Calculated properties

formula	case	method	remark	E_seg at the most stable segregation site, relative to an interstitial site in bulk Mo (negative if bound) [eV]
C solute at the Σ11 (332)/[1-10] symmetrical tilt grain boundary of bcc Mo	solute coverage of one atom per 0.93 nm²	DFT (PBEsol)	the same calculation in r2SCAN missed its lab check	-2.15